First-principles data

r2SCAN+U predicts that orthorhombic iron(III) oxyfluoride (space group No. 62) (for T = 600 K) has a median group speed of heat-carrying modes in the direction of poorest heat conduction of 2.3 km s⁻¹ and a median τph (heat carriers, lowest-κ direction) of 2.4 ps.
r2SCAN+rVV10 predicts that fibrous red P (space group P-1) (at 600 K) has a median vg of heat-carrying phonons along the κ_max direction of 3.1 km s⁻¹ and a median relaxation time of heat-carrying phonons along the highest-κ direction of 4.6 ps.
r2SCAN meta-GGA gives monoclinic strontium titanium trioxide (space group No. 11) (for T = 600 K) a median group speed of heat-carrying modes in the direction of poorest heat conduction of 2.4 km s⁻¹ and a median τph (heat carriers, lowest-κ direction) of 6.2 ps.
r2SCAN+rVV10 gives monoclinic ordered Hf₀.₅Zr₀.₅S₃ (space group No. 6) (for T = 600 K) a median group speed of heat-carrying modes in the direction of poorest heat conduction of 1.6 km s⁻¹ and a median τph (heat carriers, lowest-κ direction) of 41 ps.
r2SCAN meta-GGA gives BiCu2O2(AsO4) (space group Pnma) (at 300 K) a median vg of heat-carrying phonons along the κ_max direction of 1.5 km s⁻¹ and a median relaxation time of heat-carrying phonons along the highest-κ direction of 5.0 ps.
r2SCAN+rVV10 predicts that hexagonal KZnAs (space group No. 194) (for T = 300 K) has a median group speed of heat-carrying modes in the direction of poorest heat conduction of 1.5 km s⁻¹ and a median τph (heat carriers, lowest-κ direction) of 10 ps.
r2SCAN+rVV10 predicts that triclinic SiAsS (space group No. 2) (for T = 600 K) has a median vg of heat-carrying phonons along the κ_max direction of 3.5 km s⁻¹ and a median relaxation time of heat-carrying phonons along the highest-κ direction of 8.3 ps.
r2SCAN+rVV10 gives monoclinic germanium monophosphide (for T = 600 K) a median group speed of heat-carrying modes in the direction of poorest heat conduction of 0.85 km s⁻¹ and a median τph (heat carriers, lowest-κ direction) of 25 ps.